Within r²SCAN+U, RbUReO<sub>6</sub> (space group Imm2) is found to have a separation of the two highest valence bands in the VBM spin channel of 0.01 eV.

Within r²SCAN+U, KSrMoF<sub>6</sub> (space group P-31c) is found to have a separation of the two highest valence bands in the VBM spin channel of 0.00 eV.

Within r²SCAN+U, Ce2PuO4Se (space group P4/mmm) is found to have a separation of the two highest valence bands in the VBM spin channel of 0.08 eV.

BaCa<sub>4</sub>Co<sub>2</sub>N<sub>4</sub> (space group P4/ncc) was studied in r2SCAN meta-GGA, where its separation of the two highest valence bands in the VBM spin channel equals 0.00 eV.

NaLiCuF<sub>4</sub> (space group Imma) was studied in r2SCAN meta-GGA, where its separation of the two highest valence bands in the VBM spin channel equals 0.39 eV.

Within r²SCAN+rVV10, CeErTe<sub>3</sub> (space group Cmcm) is found to have a separation of the two highest valence bands in the VBM spin channel of 0.07 eV.

Within r²SCAN+rVV10, NaTlCe<sub>2</sub>Te<sub>4</sub> (space group P2/m) is found to have a separation of the two highest valence bands in the VBM spin channel of 0.16 eV and a magnitude of the VBM offset between spin channels of 0.21 eV.

FrIrF<sub>6</sub> (space group C2/m) was studied in r2SCAN meta-GGA, where its separation of the two highest valence bands in the VBM spin channel equals 0.48 eV.

C10H12CoN2O8S2 (space group C2/c) was studied in r²SCAN+rVV10, where its separation of the two highest valence bands in the VBM spin channel equals 0.00 eV and its magnitude of the VBM offset between spin channels equals 0.60 eV.

Within r²SCAN+U, K<sub>3</sub>Sc<sub>3</sub>MoO<sub>8</sub> (space group C2/m) is found to have a separation of the two highest valence bands in the VBM spin channel of 0.12 eV.

AcCrUO<sub>6</sub> (space group P-31c) was studied in r²SCAN+U, where its separation of the two highest valence bands in the VBM spin channel equals 0.00 eV.

Fr<sub>2</sub>MnPo<sub>2</sub> (space group Ibam) was studied in r²SCAN+rVV10, where its separation of the two highest valence bands in the VBM spin channel equals 0.05 eV.